[AM05] S1 Se1 Te1 Zn3 in Cc: CBM effective mass = 0.11 m₀
[PBEsol] Pt2Al in Fm-3m, Cu substituting for Pt, 1 in 16: electronic density of states near the Fermi level (within about 0.4 eV) = 0.261 states/eV per atom
[HSE06] Hf2 Ni1 P1(010) surface in P21/m, d_slab = 3.6 Å (remark: doubtful: it includes the strain energy of another functional's geometry): surface formation energy = 2.4 J m-2
[r2SCAN] Ag1 Sr1 Te3 V1(100) surface in P21/m, d_slab = 7.6 Å: electron work function = 4.7 eV
[PBEsol] Ag1 Cu3(101) surface in P4/nmm, d_slab = 8.0 Å: calculated band-gap energy = 0.0 eV
[PBEsol] Ti4MnFe2Pd in P4/mmm: average volume per atom = 13 Å³/atom
[vdW-DF-cx] Al3 B1 N2 P2 in P3m1, H_i^{0} center, 32-atom simulation cell, with respect to the elemental phases (remark: doubtful: it includes the strain energy of another functional's geometry): defect formation energy = 0.3 eV
[r2SCAN] In3Al2As2Sb3 in Cm, Cd substituting for Al (site 2 of 2), 1 in 6: length of lattice vector a = 7.575 angstrom, lattice constant b = 4.379 angstrom, lattice parameter c = 18.40 angstrom, mean dopant–neighbour distance over the 4 closest atoms = 2.766 angstrom, ΔV_atom/V_atom = 0.310 %
[MS-PBEl] Co1 Pd1 Zn6 in P4/mmm, Au_Pd center, 1 of 4 replaced: electronic density of states near the Fermi level (within about 0.4 eV) = 0.466 states/eV per atom
[PBEsol] TiTaGe in I4/mmm, Zr substituting for Ta, 1 in 10: substitutional energy = 0.1 eV
[PET-MAD-S 1.6+D3(BJ) (machine-learned potential)] Bi1 N1 Sr2 Zn1 in P21/m: average volume per atom = 25 Å³/atom
[PBEsol+DMFT] La2MnIr3P4 in P-4m2, neutral P vacancy (site 1 of 3), 30-atom cell: largest screened d-shell local moment in the paramagnetic phase = 2.744 μ_B, maximum short-time (τ = 0) d-shell moment = 3.108 μ_B
[PBEsol] As2 Cs2 Li1 Na3 in Pm, V_Cs^{0} center (site 2 of 2), 32-atom host supercell (remark: doubtful): total spin magnetic moment of the cell = 0.123 μ_B, maximum atom-resolved spin moment = 0.017 μ_B
[r²SCAN+D3(BJ)] Ga3 In1 Se2 Te2 in Cm, two-dimensional crystal, 2-layer (remark: doubtful): electron affinity χ = 4.6 eV
[r2SCAN] Sr2SnO4 in P42/ncm, As substituting for Sn, 1 in 4: length of lattice vector a = 5.717 angstrom, lattice parameter c = 12.54 angstrom, mean dopant–neighbour distance over the 6 closest atoms = 1.972 angstrom, ΔV_atom/V_atom = -1.650 %
[PBEsol] As2 Cu1 Ga3 Se2 in P-4m2, Bi_As center, 1 of 8 replaced: substitutional energy = 1.2 eV
[PBEsol] Fe2 Mn1 Pt1 in I4/mmm (remark: not the ground state): C33 = 256.1 GPa, C44 = 77.94 GPa, maximum atom-resolved spin moment = 3.114 μ_B
[r2SCAN] Ni1 Sn2 in Fm-3m: length of lattice vector a = 6.226 angstrom
[MACE-MPA-0 (machine-learned potential)] Co1 Mo5 Ta6 in Immm: average volume per atom = 16 Å³/atom
[optB88-vdW] ceria (CeO2) in Fm-3m, (111) surface, 15.6 Å film: electron affinity χ = 5.3 eV [measured: CeO2 (Fm-3m): electron affinity 4 eV (from conduction band minimum versus vacuum)]
[WC] Co2 Nb1 Ru4 Ta1 in Pmm2, V_Ru^{0} center (site 3 of 4), 32-atom host supercell: electronic density of states near the Fermi level (within about 0.4 eV) = 1.150 states/eV per atom
[HSE06] Hf2TiO6 in P42/mnm, (001) surface, 9.4 Å film: electron affinity χ = 1.6 eV
[DD-RSH-CAM] RaCdSbF in P4/nmm, neutral F vacancy, 32-atom cell: calculated largest spacing between adjacent energy levels near the Fermi level = 0.290 eV, maximum atom-resolved spin moment = 0.057 μ_B
[LDA] La6 P2 S3 Si1 in C2/m, V_S^{0} center (site 2 of 2), 36-atom host supercell: electronic density of states near the Fermi level (within about 0.4 eV) = 0.396 states/eV per atom